First-principles data

Li₈HgSn₁₁Br₃₂ (112̄) surface in C2/m / DFT (r2SCAN) (remark: perhaps lowered by a distortion) / E_surf: 0.11 J m-2
Zr3SnC2 in P63/mmc, (10-11) surface / DFT (r2SCAN) / E_surf: 1.94 J m-2